We ran PBEsol on a Ga_Au center (6-fold site) in Au₃Sb₂ (P2₁/c) (substituted fraction x = 1/18) and found that its substitutional energy is -0.32 eV.
We ran r2SCAN+rVV10 on a Te_As⁰ center in As₂Sr₄Te (I4₁/amd) (28-atom cell, chemical potentials of the pure elements) and found that its formation energy is -0.18 eV.
We ran vdW-DF-cx on HfRhSi (Pnma) and found that its volume is 15.5 Å³/atom.
We ran BEEF-vdW on a Xeᵢ⁰ center in Cl₃I₃Ti₂ (Amm2) (32-atom cell, chemical potentials of the pure elements) (remark: doubtful: it includes the strain energy of another functional's geometry) and found that its formation energy is 2.45 eV.
We ran r2SCAN+rVV10 on the (11-20) surface of Ni2CuAl2 (P3m1) (5.9 Å film) and found that its electronic DOS in a window of about ±0.2 eV centered on the Fermi energy is 0.547 states/eV per atom.
We ran r²SCAN on the (001) surface plane of B20 MnSi (film 6.7 angstroms in thickness) (remark: doubtful) and found that its work function Φ is 4.45 eV.
We ran PBEsol on GaSb₂Ti₅ (I4/mcm) and found that its electronic DOS in a window of about ±0.4 eV centered on the Fermi energy is 0.905 states/eV per atom.
When AuBaMgZn (R3m) is calculated with rev-vdW-DF2, the electronic DOS in a window of about ±0.2 eV centered on the Fermi energy is 0.523 states/eV per atom and the mean Fermi speed is 6.030 10⁵ m/s.